Computed values

- SnSiO₄ (P2₁): HSE06@PBE calculated band gap Eg 4.50 eV